DFT results

- CaPdAs (Pnma): the RPA on formation and cohesion (on r2SCAN's orbitals) (remark: from grey As) E_f (RPA) -0.98 eV/atom
- FeBSe3 (C2/m): r2SCAN+rVV10 ΔHf -0.2 eV/atom
- CaIn2Sb2 (R-3m), (10-11) slab: r2SCAN+rVV10 vacuum work function 3.9 eV
- CuZnGaS3 (I2_12_12_1): HSE06 calculated energy band gap 2.3 eV
- Fe5AgSe2 (P4/mmm): r2SCAN+rVV10 atomic volume 18 Å^3/atom
- FeCrTe5 (P2_1/c): r2SCAN+rVV10 (remark: the magnetic order is undecided) magnetic polarization J 0.00 T, absolute DOS spin polarization at EF 0.00 %, E(lowest non-FM order) − E(FM) -29 meV per magnetic atom
- Li2IrTeSe5 (P2_1/c): r2SCAN ΔHf -0.6 eV/atom
- Pb2TiO3 (P-3): r2SCAN+U+rVV10 ρ_calc 7.74 g/cc, energy above the convex hull of competing phases 115 meV/atom, D(EF) 0.04 per eV per atom
- Cu2HfO4 (I4_1/a): r2SCAN+rVV10 maximum magnetic moment on an individual atom 0.62 Bohr magnetons, magnetic polarization J 0.00 T, E(lowest non-FM order) − E(FM) -3 meV per magnetic atom
- Na3Co4Sn13 (Pm-3n), double counting: fixed, bands: pbesol, kelvin: 600: PBEsol+DMFT at 600 K with a fixed double counting, paramagnetic DMFT gap in the paramagnetic phase 0.0 eV, effective mass enhancement from dynamical mean-field theory 1.16, DMFT Sommerfeld coefficient Cel/T per formula unit 29.6 mJ/(mol K²), largest long-lived local moment of the paramagnet along a single axis from dynamical mean-field theory 0.13 Bohr magnetons, largest single-axis instantaneous local moment from dynamical mean-field theory 1.36 Bohr magnetons
- CuGa2VN4 (P-3m1): r2SCAN net magnetic moment μ 0.0 μ_B/atom
- Mg3Al3N5 (P2_1/c): HSE06 ΔHf -1.2 eV/atom
- CuIn3Si2 (P1): r2SCAN ρ_calc 5.86 g/cc, energy above the convex hull of competing phases 58 meV/atom, cohesive energy of the solid 3.39 eV/atom, D(EF) 0.28 per eV per atom
- Fe4C (P6122): r2SCAN atomic volume 11 Å^3/atom
- PmS2 (P2_1/c): derived from DFT (r2SCAN) (remark: 4f levels left out) starting DFT (r2SCAN) gap for G0W0 0.63 eV
- AgInSn2SiN4 (P2_1/c): r2SCAN+rVV10 net magnetic moment μ 0.0 μ_B/atom
- Os2Sb (P2_1/m), without spin polarization: r2SCAN ρ_calc 12.97 g/cc, cohesive energy of the solid 5.97 eV/atom, D(EF) 0.784 per eV per atom
- chalcopyrite MgGeAs2: HSE06 calculated direct gap Eg^dir 1.51 eV
- Na2YBe2Ni7Al12O36 (Pm): r2SCAN shear elastic modulus 119 GPa, elastic modulus 295 GPa
- LiFeO2 (Pna21): r2SCAN+U atomic volume 11 Å^3/atom
- Co2Hf2NbN5 (P1): r2SCAN calculated energy band gap 0.6 eV
- tetragonal BaC2 (I4/mmm): r2SCAN atomic volume 23 Å^3/atom
- Li3WO4(OH) (Cc): r2SCAN bulk modulus K 78 GPa
- HfAgSn2 (Pmma): r2SCAN calculated energy band gap 0.0 eV